DFT results

PBE gives Hg2SeTe [P3m1] a bulk modulus of 37 GPa.

PET-OMat-S (machine-learned potential) gives Au3Ni3Sn2 [Pm] a shear modulus (Hill average) of 23.25 GPa, a Young's modulus (Hill average) of 65.63 GPa, a Poisson's ratio (Hill average) of 0.411, a longitudinal speed of sound in a polycrystal of 3.463 km/s, a transverse speed of sound in a polycrystal of 1.343 km/s and an elastic Debye temperature of 179.2 K.

PET-OMAD-S (machine-learned potential) predicts that Ga3In4Sb7 [R3m] (ordered R3m structure with 14% unlike-atom pairs) has an energy relative to the R3m order with 29% unlike pairs of -0.342 meV/atom.

LDA predicts that InSc3O6 [Cm] has a computed smallest direct gap of 3.412 eV.